| Compound | Space group | Method | ΔHf [eV/atom] |
|---|---|---|---|
| orthorhombic F₂NNb | #26 | DFT (r2SCAN) | -2.39 |
| tetragonal CoNiSi₂Y | #119 | DFT-PBEsol | -0.89 |
| LaCuZn12 | Fm-3c | DFT (r2SCAN) | -0.28 |
| trigonal Ga₅HKN₅ | #156 | hybrid DFT (HSE06) | -0.43 |
| tetragonal N₇Zr₈ | #123 | DFT (r2SCAN) | -1.82 |
| HfTaC2 | R-3m | DFT-PBEsol | -0.88 |
| orthorhombic BaCaCeO₄ | #26 | DFT (r2SCAN) | -3.29 |
| monoclinic Cu₂O₅Sr₂ | #13 | r²SCANh | -1.70 |
| monoclinic AuNaO₂ | #12 | DFT (r2SCAN) | -0.90 |
| tetragonal Cu₂In₂Pd₅ | #123 | DFT (r2SCAN) | -0.39 |
| orthorhombic Ge₇Se₈ | #38 | r²SCAN+rVV10 | -0.22 |
| Ti2TeO6 | Pbcn | hybrid DFT (HSE06) | -2.38 |
| ZrPtGe | F-43m | DFT (r2SCAN) | -1.12 |
| CaTa3ON5 | P32 | hybrid DFT (HSE06) | -1.45 |
| triclinic Hf₂MoO₆ | #2 | r²SCAN+U | -3.21 |
| cubic ordered Mg₀.₂₅Zn₀.₇₅O | #221 | DFT (r2SCAN) | -1.90 |
| cubic PbSr₃Te₄ | #221 | r²SCAN+rVV10 | -1.65 |
| Ca3Al2Sb4 | C2/c | DFT (r2SCAN) | -0.83 |
| tetragonal Cu₂Mn₅Te₈Zn | #115 | DFT (r2SCAN) | -0.42 |
| triclinic AlGaIn₂SiTe₄ | #1 | r²SCAN+rVV10 | -0.36 |
| orthorhombic N₃NiY₄ | #63 | DFT (r2SCAN) | -1.53 |
| monoclinic LiO₃V | #15 | DFT (r2SCAN) | -2.54 |
| tetragonal Al₃Ga₃OsRu₂ | #129 | DFT (r2SCAN) | -0.51 |
| MgSnN2 | Pmc21 | r²SCAN+rVV10 | -0.56 |